Within r²SCAN, a neutral O interstitial (Oᵢ) in Ba2 O6 Ru1 Ti1 [I4/mmm] (30-atom cell) is found to have a mean density of states in a window of roughly ±0.4 eV centred on E_F of 0.174 states/eV per atom, a spin polarization near the Fermi level of -97.15 %, a total spin moment per cell of 6 μ_B and a maximum spin magnetic moment on a single atom of 1.276 μ_B.

Within HISS, Fe incorporated on the Al sublattice (FeAl) (next to 9 Al and 3 Mo) in Al5 Mo1 [C2/c] (1 in 30) is found to have a mean density of states in a window of roughly ±0.4 eV centred on E_F of 0.138 states/eV per atom, a spin polarization near the Fermi level of -1.86 %, a total spin moment per cell of 2.952 μ_B and a maximum spin magnetic moment on a single atom of 2.870 μ_B.

Within r2SCAN+D3(BJ), neutral antisite Se on the Te sublattice (SeTe) (site 7 of 7) in Se1 Te7 Ti1 Zr3 [P3m1] (36-atom cell) is found to have a mean density of states in a window of roughly ±0.4 eV centred on E_F of 0.381 states/eV per atom.

P incorporated on the Se sublattice (PSe) in Cu3 Mo1 Se4 [P4̄3m] (1 in 16) was studied in LDA, where its mean density of states in a window of roughly ±0.4 eV centred on E_F equals 0.664 states/eV per atom.